DFT results

According to HISS, CaLa₂Cu₂Al₇ in C2/m has a density of states within about 0.4 eV of the Fermi energy of 0.331 states/eV per atom. At the DFT (r2SCAN) level, a neutral Zr_Pd center in ZrPdIn₂ in P4/mmm (32-site supercell) shows a density of states within about 0.4 eV of the Fermi energy of 0.459 states/eV per atom. According to vdW-DF2, a Sn_In center in LaInAl in P31m (1/9 substitution) has a density of states within about 0.4 eV of the Fermi energy of 0.629 states/eV per atom. According to DFT (LDA), Ti₆Bi₂N in P3̄m1 has a density of states within about 0.4 eV of the Fermi energy of 1.098 states/eV per atom.